{"formula": "PaMnTlO6", "sg": "P312, no. 149", "xc": "HSE06 hybrid DFT", "calculated least direct gap [eV]": 3.46, "calculated band gap with spin-orbit coupling [eV]": 3.18}
{"formula": "InMnAc2O6", "sg": "C2/m, no. 12", "xc": "r2SCAN+U", "electron density of states mass [m_e]": 1.6, "effective density of conduction states at 300 K [per cm³]": 5.1e+19, "distance to the next conduction band of its spin [eV]": 3.74, "distance to the conduction bottom of the other spin [eV]": 1.73, "hole mass [m_e]": 1.1, "hole density of states mass [m_e]": 0.83}